Computed values

According to PBE+U, Eu2Ag12As7 (europium silver arsenide) (space group P-6, #174) has a formation energy from the elements of -0.15 eV per atom. According to DFT-r2SCAN, cubic perovskite SnPbO3 has a formation energy from the elements of -1.58 eV per atom. According to PW91, intermetallic Ni4Ag5Sn3 (space group P3m1, #156) (remark: doubtful: it includes the strain energy of another functional's geometry) has a formation energy from the elements of 0.08 eV per atom. At the DFT-r2SCAN level, intermetallic CoCu3 (space group P63/mmc, #194) shows a formation energy from the elements of 0.18 eV per atom. According to PBE+U, intermetallic Mg7Gd6Cu16 (space group Fm-3m, #225) has a formation energy from the elements of -0.15 eV per atom. At the r²SCAN+D3(BJ) level, LiSbSe2 (space group R-3m, #166) shows a formation energy from the elements of -0.73 eV per atom. According to WC, La2CoSiO6 (space group P4/mmm) (remark: doubtful: it includes the strain energy of another functional's geometry) has a formation energy from the elements of -2.83 eV per atom. At the rVV10 level, intermetallic RuCu2Al6 (space group P-3m1, #164) (remark: doubtful: it includes the strain energy of another functional's geometry) shows a formation energy from the elements of -0.22 eV per atom.